Computed values

compound, space group, case, theory, remark, specific surface energy [J/m2]
Sc2O3 (scandium oxide), #164, "(0001) surface plane, 11.1 Å film", PBEsol, -, 0.6
α-HGaO2, -, "(010) surface plane, 4.5 Å film", revTPSS, doubtful: it includes the strain energy of another functional's geometry, 1.2
HfVO4, P21, "(100) surface, 4.8 Å film", PET-OMat-S (machine-learned potential), doubtful, 1.1
HgZn3S4, #8, "(010) surface plane, 9.8 Å film", Stillinger-Weber (force field), doubtful: the cell isn't fully relaxed, 1.0
IrCu, P-6m2, "(11-20) surface, 8.0 Å film", WC, doubtful: it includes the strain energy of another functional's geometry, 2.6
CoPd, #166, "(10-10) surface plane, 5.3 Å film", PET-OMat-S (machine-learned potential), -, 1.7
ZrTiN2, #123, "(110) surface plane, 4.5 Å film", PBEsol, doubtful: it includes the strain energy of another functional's geometry, 1.6
AlBN2, #156, "(11-20) surface plane, 5.7 Å film", LAK, doubtful: it includes the strain energy of another functional's geometry, 0.6
ZrTa2C3, #164, "(10-10) surface plane, 11.1 Å film", WC, doubtful: it includes the strain energy of another functional's geometry, 4.0
B2 cobalt aluminide, -, "(110) surface plane, 6.0 Å film", EAM (force field), -, 1.4
In2Ga2AlAs5, #160, "(11-20) surface plane, 4.1 Å film", r2SCAN+D3(BJ)-ATM, doubtful: it includes the strain energy of another functional's geometry, 0.6
zinc-blende aluminum phosphide, -, "(110) surface plane, 5.8 Å film", PBE+D3(BJ), doubtful: it includes the strain energy of another functional's geometry, 1.2